{"formula": "alpha-Al2O3", "sg": "#167", "case": "indium incorporated on the aluminum sublattice (In_Al), charge +1, spin 1/2, about C1 symmetry, nucleus: Al with 6 O at 1.85 to 1.97 Å, 3.33 Å from the atom with the most spin", "xc": "HSE06", "remark": "the isotropic part lacks core polarization", "aluminum-27 A-tensor principal value closest to zero [MHz]": -8.56, "intermediate-magnitude principal component of A(²⁷Al) [MHz]": -10.6, "aluminum-27 A-tensor principal value with the largest magnitude [MHz]": -10.9}
{"formula": "2H-AlN", "case": "germanium incorporated on the aluminum sublattice (Ge_Al), charge 0, spin 1/2, about Cs symmetry, nucleus: Al with 4 N at 1.89 to 1.90 Å, 5.22 Å from the atom with the most spin, mean of 2 alike", "xc": "HSE06", "remark": "this charge is never the stable one; the isotropic part lacks core polarization", "aluminum-27 A-tensor principal value closest to zero [MHz]": 10.2, "intermediate-magnitude principal component of A(²⁷Al) [MHz]": 10.4, "aluminum-27 A-tensor principal value with the largest magnitude [MHz]": 11.5}